DFT results

1. alpha-cristobalite SiO2 (101) surface, single silanol coverage 4.9 /nm², reaction O-SiMe3* + Ta(NMe2)5 → O-Ta(NMe2)4* + SiMe3(NMe2) (inhibitor's displacement; following O-H* + SiMe3(NMe2) → O-SiMe3* + HNMe2; the grafted Si is bonded to one O of the surface), in-plane supercell area 1.63 nm²: r²SCAN+rVV10 (remark: not checked against measurements) adsorption energy prior to reaction, negative for binding -1.02 eV, energy of the separated products relative to the separated reactants -0.37 eV, overall reaction energy at the best site found, separated reactants to separated products -0.44 eV, reaction energy ΔE, separated reactants → adsorbed products (before desorption) -0.78 eV, E_des of the gaseous product 0.41 eV
2. non-crystalline In-Zn oxide of metal composition In:Zn = 5:1, In atom (bonded to 4 O and 1 H; to 5 O without the defect; 2.24 Å from the defect) at an O vacancy holding one H (charge +1; as H on metal; the missing O was bonded to 4 In; nearest metals In at 2.0 Å, In at 2.4 Å, In at 2.4 Å, In at 2.9 Å and In at 3.4 Å): LAK on r²SCAN geometries (remark: such values missed their lab check, which had only other elements; a learned potential made the glass; the sign means little, as η is near 1) quadrupole coupling constant C_Q of ¹¹⁵In -249 MHz
3. Zr(NMe2)4 adsorbed on a free monolayer of h-BN, molecular adsorption, coverage 0.74 nm⁻²: r²SCAN+rVV10 nearest nonbonded approach of adsorbate Zr to surface N 3.84 Å, largest change in Zr-N bond length on adsorption 0.014 Å
4. ordered Hf0.5Zr0.5O2 [No. 7], defect pair of Y replacing Zr and W replacing Hf, polar orthorhombic phase, Hf and Zr in alternate (001) planes, charge -1, spin 1, about C1 symmetry, nucleus: Y with 8 O at 2.18 to 3.06 Å, part of the defect, 3.74 Å from the atom with the most spin: r²SCAN on HSE06 geometries (remark: hardly checked against measurements for such a metal; the isotropic part lacks core polarization) ⁸⁹Y Fermi contact coupling a_iso -0.25 MHz, A_dip(⁸⁹Y) (A∥ = A_iso + 2A_dip) -0.11 MHz
5. Nb/Mg(0001) (single adatom): r²SCAN+rVV10 nearest Mg neighbor distance at the minimum-energy binding site 2.80 Å, vertical adatom height in the most favourable adsorption site, referenced to the clean surface's outermost atom 1.95 Å, magnitude of the adatom's Hirshfeld magnetic moment (spin only) at the lowest-energy site 3.78 μ_B
6. P transport along the Σ11 (113)/[1-10] symmetric tilt grain boundary in face-centred cubic Ir: RPBE (remark: the same calculation in r2SCAN missed its lab check) activation enthalpy of diffusion in the [1-10] direction, including any defect formation enthalpy 2.13 eV, activation enthalpy of diffusion in the [33-2] direction, including any defect formation enthalpy 2.47 eV, activation energy in the easiest direction minus the bulk value 0.08 eV, Q_gb,min − Q_bulk + E_seg -0.81 eV
7. bilayer of GaSe-type GaInSe2 (Se-Ga-In-Se from the bottom) on GaSe-type GaInSe2 (Se-In-Ga-Se from the bottom) in AbbA CbbC stacking, stacking order: bottom → top, anions: uppercase: HSE06 on r²SCAN+rVV10 geometries (remark: not checked against measurements) highest valence-band energy minus the top-side vacuum energy, at 0.14 of the way from the Γ point to the K point -6.192 eV, fraction of the VBM state localized on layer 1 from the bottom 50 %, fraction of the VBM state localized on layer 2 from the bottom 50 %, CBM energy at the Γ point referenced to the top-surface vacuum level -4.332 eV, wavefunction weight on layer 1 from the bottom at the conduction band edge E_c 50 %, wavefunction weight on layer 2 from the bottom at the conduction band edge E_c 50 %
8. ordered In0.25Al0.75P [No. 215], Sc replacing In, ordered phase of the alloy, optimal growth conditions for incorporation, chemical potentials of -2.64 eV (Sc) and 0 eV (In) relative to their elemental references: r²SCAN with HSE06 band edges (remark: not checked against measurements) formation energy E_f of the defect with charge 0 for a Fermi level at the top of the valence band 1.52 eV, formation energy E_f of the defect with charge -1 for a Fermi level at the top of the valence band 4.23 eV, formation energy (E_F = E_g/2) 1.52 eV
9. hydroxylated m-HfO2(-111) with terminal and bridging OH coverages of 2.3 and 2.3 nm⁻², surface Hf atom (bonded to 6 O, and to F of the adsorbate; 1.6 Å below the adsorbate-free surface's top heavy atom; one of 2 alike) beside intact adsorbed TaF5, 0.76 nm⁻² coverage: PBEsol ΔSCF on r²SCAN+rVV10 geometries (remark: its lab check passed, but had no case like this; partly dissociated, with a bond stretched by over 18%; a bond of the surface opens; less sure for a transition metal in a compound) ΔE_B(Hf 4f7/2) relative to the substrate line 0.37 eV
10. Cl-doped cubic ZnS (F-43m) with 6.25% of the S sites substituted (1.6×10²¹ cm⁻³), neutral dopants in a periodic supercell, undoped r2SCAN lattice parameters, without SOC: r²SCAN (remark: not checked against measurements; the sampled k-points may miss some valleys) ε_F − ε_c for the undoped host with a jellium background at matched electron concentration 1.183 eV
11. interstitial N2 in a-InGaZnO with In:Ga:Zn = 1:1:2, averaged over sites bordering voids: HISS + transition-state theory with r²SCAN prefactors (remark: a learned potential made the glass; not checked against measurements; a lower hop is often missed; one hop doesn't show how mobile it is) decimal logarithm of the lowest-barrier N2 hopping rate per second at 100 °C, charge 0 -14.9, decimal logarithm of the lowest-barrier N2 hopping rate per second at 250 °C, charge 0 -7.0, decimal logarithm of the lowest-barrier N2 hopping rate per second at 400 °C, charge 0 -2.6
12. the gas-phase dissociative ionization e⁻ + MnCp(CO)(PH3) → MnCp(PH3)⁺ + CO + 2 e⁻: PBE0-D3(BJ)//ωB97X-D3(BJ) (remark: not checked against measurements; a ground state's spin is unsure) thermochemical onset at 0 K 6.26 eV
13. Ru(0001), with a quarter layer of O in hcp hollows (2×2), band of the twist of CH2 bonded to C and Ru (mixed with the C-C stretch of CH bonded to two C and Pt; bend of CH bonded to two C and Pt; one mode per cell) at the reacting site after the step Pt(MeCp)Me3 → C9H15Pt* + H* (Pt(MeCp)Me3 dissociates at a C-H bond of the ring's methyl), 1.0 nm² cell: rev-vdW-DF2 (remark: not checked against measurements; the product may have lower forms) IR intensity per cell from the dynamic dipole normal to the surface 0.0 km/mol
14. θ-TaN(0001), with a full layer of NH in the places of the next N, C atom (in C6H18HfN3; bonded to 3 H and N; one of 6 alike) of the adsorbed product of the step N-H* + Hf(NMe2)4 → N-Hf(NMe2)3* + HNMe2, 1.12 nm⁻² coverage: RPBE ΔSCF on r²SCAN+rVV10 geometries (remark: not checked against measurements; an idealized termination; the program warned about the relaxation's electronic state; the slab is probably too thin, so it may be 0.4 eV off; the product may have lower forms; the hole is probably overscreened in this small cell) core-level C 1s binding-energy shift (relative to C bonded to 3 H and N in gaseous Hf(NMe2)4, a mean over 8 such atoms, after adding the adsorbate-free surface's work function) -2.47 eV
15. one adsorbed tin atom at a step with a triangular microfacet (B type) on the (111) surface of platinum: transition-state theory on r²SCAN+rVV10 with PBEsol's prefactor (remark: this method missed its lab check on barriers; the slab's magnetism may be an artefact) adatom jump rate per path on the terrace at 25 °C 3e+08 s⁻¹, adatom jump rate per path on the terrace at 100 °C 1.7e+09 s⁻¹, adatom jump rate per path on the terrace at 250 °C 1.3e+10 s⁻¹, adatom jump rate per path on the terrace at 400 °C 3.8e+10 s⁻¹
16. SiC [No. 186], As substituting for Si at the Si core of an intrinsic (vacancy-type) Frank partial, 4H, 1/4[0001] Burgers vector, ⟨11-20⟩ line, (0001) fault, lowest core configuration found, one defect per 12.3 Å of dislocation line: r²SCAN As nearest-neighbour distance at the dislocation core (q = +1) 1.92 Å, Löwdin atomic charge of As at the dislocation core (defect charge state +1) 0.74 e, separation between the most favourable binding site and the centre of the dislocation core in charge state +1 3.5 Å, excess Voronoi volume of its most stable site in the clean dislocation core, for charge state +1 13.7 %